First-principles data

Within DFT-r2SCAN, the (011̄2) Ti₅Si surface [R32] (terminated by a half-occupied layer of TiSi over Ti) is found to have a tensile surface stress averaged over directions of 1.3 N/m.

Within DFT-r2SCAN, the (101̄0) La₃Zn₃Ge₂SbO₁₄ surface [P321] (terminated by O over La) is found to have a tensile surface stress averaged over directions of -0.4 N/m.

the (2 0 1) Mn₂Ga₂Ge surface [C2/m] (terminated by Ga over Mn) was studied in DFT-r2SCAN, where its tensile surface stress averaged over directions equals 0.4 N/m.

Within DFT-r2SCAN, the (2 0 1̄) La₆SnO₁₂ surface [P1̄] (terminated by O over 3 O) is found to have a tensile surface stress averaged over directions of 0.4 N/m.

The (011) surface of Al2SnS4 [Cccm] (ending in 2 S over Al) was studied in DFT-r2SCAN, where its tensile surface stress averaged over directions equals 0.3 N/m.

The (101) surface of SrRuO3 [I4/mcm] (ending in half a plane of SrO over O) was studied in DFT-r2SCAN, where its tensile surface stress averaged over directions equals 0.2 N/m.

Within DFT-r2SCAN, the (1 0 0) WCo₃ surface [Pmmn] (terminated by WCo₃ over WCo₃) is found to have a tensile surface stress averaged over directions of 2.3 N/m.

Within DFT-r2SCAN, the (1 1 1) ScNi surface [Pm3̄m] (terminated by a half-occupied layer of Ni over Sc) is found to have a tensile surface stress averaged over directions of 2.1 N/m.

Within DFT-r2SCAN, the (101̄1) YCo₃ surface [R3̄m] (terminated by a half-occupied layer of Y over Co) is found to have a tensile surface stress averaged over directions of 2.6 N/m.

the (1 1 0) Heusler ScCu₂In surface [Fm3̄m] (terminated by ScCu₂In over ScCu₂In) was studied in DFT-r2SCAN, where its tensile surface stress averaged over directions equals 1.7 N/m.

the (1 0 1) ErCoGa₅ surface [P4/mmm] (terminated by a half-occupied layer of Er over Ga) was studied in DFT-r2SCAN, where its tensile surface stress averaged over directions equals 2.0 N/m.

the (0 0 1) SrPdPt surface [Imma] (terminated by a half-occupied layer of Pd over Sr) was studied in DFT-r2SCAN, where its tensile surface stress averaged over directions equals 1.7 N/m.

The (101) surface of ZrTe3 [P21/m] (ending in Te over Te and Te) was studied in r2SCAN+rVV10, where its tensile surface stress averaged over directions equals 0.0 N/m.

Within DFT-r2SCAN, the (101̄1) ε-Fe₃Ge surface (terminated by 2 Fe over FeGe) is found to have a tensile surface stress averaged over directions of 0.8 N/m.

Within r2SCAN+rVV10, the (1 0 3) BaMg₂Sb₂ surface [I4/mmm] (terminated by Mg over Sb) is found to have a tensile surface stress averaged over directions of 0.8 N/m.

the (1 0 0) Y₄InS₂ surface [Cmcm] (terminated by Y₄InS₂ over Y₄InS₂) was studied in r2SCAN+rVV10, where its tensile surface stress averaged over directions equals 0.8 N/m.

the (1 1 0) rock-salt SrS surface (terminated by a half-occupied layer of SrS over SrS) was studied in r2SCAN+rVV10, where its tensile surface stress averaged over directions equals 0.4 N/m.

Within DFT-r2SCAN, the (1 0 0) YHfRu₂ surface [P4/mmm] (terminated by a half-occupied layer of Ru over YHf) is found to have a tensile surface stress averaged over directions of 0.8 N/m.

the (0 0 1) Sr₃Se₂S surface [Immm] (terminated by a half-occupied layer of SrS over Sr) was studied in r2SCAN+rVV10, where its tensile surface stress averaged over directions equals 0.4 N/m.

The (101) surface of U2SbN2 [I4/mmm] (ending in U over N) was studied in DFT-r2SCAN, where its tensile surface stress averaged over directions equals 0.8 N/m.

Within DFT-r2SCAN, the (1 1 1̄) Ca₂NbN₃ surface [C2/c] (terminated by a half-occupied layer of Ca₂N₂ over CaNb) is found to have a tensile surface stress averaged over directions of -0.3 N/m.

Within DFT-r2SCAN, the (1 0 0) CoAl₂Si₂ surface [C2/m] (terminated by 2 Al over Si) is found to have a tensile surface stress averaged over directions of 2.9 N/m.

the (1 1 0) orthorhombic VIr surface (terminated by V over Ir) was studied in DFT-r2SCAN, where its tensile surface stress averaged over directions equals 3.7 N/m.

the (0 0 1) Ag₂MgSiTe₄ surface [I4̄2m] (terminated by a half-occupied layer of Ag over 2 Te) was studied in r2SCAN+rVV10, where its tensile surface stress averaged over directions equals 0.1 N/m.